First-principles data

compound; symmetry; case; functional; remark; result
YRu₂P₂; #139; -; AM05; -; density of states within about 0.2 eV of the Fermi level 0.364 states/eV per atom
VO2; -; (100) film, about 9 Å thick, with Se for the outermost O; DFT (PBE); -; "density of states within about 0.2 eV of the Fermi level 0.464 states/eV per atom; spin polarisation near the Fermi level 71.71 %; largest spin moment on one atom 1.460 μB"
TaMnIrAl; #216; (110)-oriented surface, 6.4 Å thick film; DFT-LDA; doubtful; density of states within about 0.2 eV of the Fermi level 1.091 states/eV per atom
InAuPdSn; #156; -; DFT (PBEsol); -; "density of states within about 0.2 eV of the Fermi level 0.506 states/eV per atom; mean Fermi velocity 7.896 10⁵ m/s"